Computed values

HSE06 hybrid DFT run on a Ge dangling bond (backed by two Si and one Ge) near the interface of SiO2 on relaxed Si0.5Ge0.5(001), 0.5 Å into the Si0.5Ge0.5 from interface 2, total charge 0, reaction: Ge-H + H2O → Ge-OH + H2 (remark: one path at one site in one model; not checked against measurements) finished: forward energy barrier = 2.24 eV